Calculations on triclinic GeHg3O4 [No. 1] with r²SCAN yield a median optical excitation energy of 5.568 eV.